Crystal & Case & Functional & Remark & Energy of solution of hexagonal La₂O₃ with uptake of H₂O and formation of monoclinic HfO₂ [eV per La] & Δ(E_vac,near − E_vac,far) on doping (faces near to and far from the dopants) [eV] \\
\hline
free-standing (100) slab of polar orthorhombic (Pca21) HfO₂ with 6 cation layers & polar axis c, 1×2 cell, bare, doped with 1 La for Hf and 1 interstitial H per 51 Å² cell, dopants in the outermost cation layer & LDA on r2SCAN+rVV10 geometries & not checked against measurements; the doped film is only metastable & -2.376 & -1.09 \\